| Crystal | Theory | Remark | Result |
|---|---|---|---|
| amorphous Si36Al35Ti22P7 oxide | r²SCAN with HSE06's shift | a learned potential made the glass | calculated Tauc gap 4.61 eV; refractive index at 633 nm 1.682 |
| amorphous Hf50La39Si11 oxynitride with 47% N | r²SCAN+rVV10 | a learned potential made the glass | density 7.638 g/cm³; Young's modulus 112 GPa; mean coordination of the cations 5.84; mean bond length 2.278 Å; formation energy -2.68 eV/atom |
| a-Hf-Al-Ti-O (cation ratio Hf:Al:Ti = 40:36:24) | r²SCAN+rVV10 | a learned potential made the glass | density 6.243 g/cm³; Young's modulus 146 GPa; mean coordination of the cations 5.63; mean bond length 1.983 Å; formation energy -3.45 eV/atom |
| amorphous Hf78Zr12Ti10 oxide | r²SCAN | a learned potential made the glass | static dielectric constant 20.0 |